DFT results

crystal; space group; case; method; result
orthorhombic CaRuO₃ (010); Pnma; -; r²SCAN; "r²SCAN adsorption energy of OH -0.34 eV; r²SCAN adsorption energy of OOH 2.66 eV; r2SCAN adsorption energy difference (OH minus OOH) -3.003 eV"
monoclinic AgAu₅ (001); C2/m; slab: large; r²SCAN; r²SCAN adsorption energy of OH 0.74 eV
anti-rutile Ti₂N (111); -; slab: large; r²SCAN; r²SCAN adsorption energy of OH -2.866 eV
orthorhombic Pt₂Cu₅Ge; Pbam; -; r²SCAN; "r²SCAN adsorption energy of OH -0.27 eV; r²SCAN adsorption energy of Cl -1.22 eV; E_ads(Cl) − E_ads(OH) (r²SCAN) -0.946 eV"